Simulation summary

- Cd₂La₂Sb₂N (space group No. 139): PET-OMAD-S (machine-learned potential) frequency of the lowest Γ-point optical mode (negative values denote imaginary frequencies) 55.03 cm^-1